Simulation summary

MACE-MPA-0 (machine-learned potential) run on TiN finished: E_form = -1.78 eV atom⁻¹; vs observed: formation enthalpy -338.1 kJ/mol (cubic, 298 K)
GGA-PBEsol run on In2PAs [#115] finished: E_form = -0.19 eV atom⁻¹
DFT-LDA run on MoSeTe, sheet finished: E_form = -0.36 eV atom⁻¹
PET-OMat-S (machine-learned potential) run on CoNiCu [#156] finished: E_form = 0.05 eV atom⁻¹
GGA-PBE run on Pt2Pd3 [#71] finished: E_form = -0.02 eV atom⁻¹
MACE-MPA-0 (machine-learned potential) run on RuPtNi2Ge4 [Pm] finished: E_form = -0.34 eV atom⁻¹
GGA-PBE run on Cs2Ta2Se3S3 [#156], 1/1 superlattice (remark: doubtful: it includes the strain energy of another functional's geometry) finished: E_form = -1.08 eV atom⁻¹
rVV10 run on In3PSb2 [#156] (remark: doubtful: it includes the strain energy of another functional's geometry) finished: E_form = -0.06 eV atom⁻¹
r²SCAN run on MnFeCo2 [#71] (remark: doubtful: it includes the strain energy of another functional's geometry) finished: E_form = -0.07 eV atom⁻¹
PET-OMat-S (machine-learned potential) run on PdPtAu2 [#187], 1/1 superlattice finished: E_form = -0.01 eV atom⁻¹
DFT-LDA run on BaSrZr2O6 [#51], 2/2 superlattice (remark: doubtful: it includes the strain energy of another functional's geometry) finished: E_form = -3.66 eV atom⁻¹
SCAN run on Mo3Ir [#223] (remark: doubtful: it includes the strain energy of another functional's geometry) finished: E_form = -0.13 eV atom⁻¹
DFT-LDA run on Zn2TeS [#8] finished: E_form = -0.61 eV atom⁻¹
GGA-PBE run on Hf2TaNbC2N2 [#160], 1/1 superlattice finished: E_form = -1.15 eV atom⁻¹
LAK run on Si6GeCSn4 [#7], 2/2 superlattice (remark: doubtful: it includes the strain energy of another functional's geometry) finished: E_form = 0.33 eV atom⁻¹
r²SCAN run on NbWCN [#25] finished: E_form = -0.76 eV atom⁻¹
WC run on CaMg2Bi2 [P-3m1] finished: E_form = -0.59 eV atom⁻¹
r²SCAN run on Ta2SiS2, sheet (remark: doubtful: it includes the strain energy of another functional's geometry) finished: E_form = -0.68 eV atom⁻¹
GGA-PBEsol run on Zr2Ta2C2PN [#123], 2/2 superlattice finished: E_form = -0.83 eV atom⁻¹
GGA-PBE run on KLaRu2O6 [#123] (remark: doubtful: it includes the strain energy of another functional's geometry) finished: E_form = -1.68 eV atom⁻¹
vdW-DF-cx run on Zr2TaTiSi4 [#6], 2/2 superlattice finished: E_form = -0.81 eV atom⁻¹
MACE-MPA-0 (machine-learned potential) run on LaCeBr6 [#174] finished: E_form = -2.12 eV atom⁻¹
GGA-PBE run on Sn6SiGe [P-4m2], 1 + 1 superlattice (remark: doubtful: it includes the strain energy of another functional's geometry) finished: E_form = 0.08 eV atom⁻¹
GGA-PBE run on Mn2CuCoSnGe [#156], 2/2 superlattice finished: E_form = 0.02 eV atom⁻¹
DFT-LDA run on Cu2CoSn [#63] finished: E_form = 0.10 eV atom⁻¹
GGA-PBEsol run on Pd2Fe2CoPtNi2 [#47], 2/2 superlattice (remark: doubtful: it includes the strain energy of another functional's geometry) finished: E_form = -0.05 eV atom⁻¹
SevenNet-l3i5 (machine-learned potential) run on Gd2LaYO6 [P3m1], 2 + 2 superlattice finished: E_form = -3.44 eV atom⁻¹
GGA-PBE run on Hg4Se2TeS [#156], 2/2 superlattice finished: E_form = -0.15 eV atom⁻¹
MACE-MPA-0 (machine-learned potential) run on HfN [#194] finished: E_form = -1.78 eV atom⁻¹; vs observed: HfN (B1, Fm-3m): formation enthalpy -88.2 kcal/mol (298 K)
PET-OMat-S (machine-learned potential) run on LiCuClBr [Pm], 2 + 2 superlattice finished: E_form = -1.13 eV atom⁻¹
LAK run on Cd4TeSSe2 [#156], 1/1 superlattice (remark: doubtful: it includes the strain energy of another functional's geometry) finished: E_form = -0.75 eV atom⁻¹
r²SCAN run on Hf2Ti2CN [#3], 2/2 superlattice (remark: doubtful: it includes the strain energy of another functional's geometry) finished: E_form = -1.06 eV atom⁻¹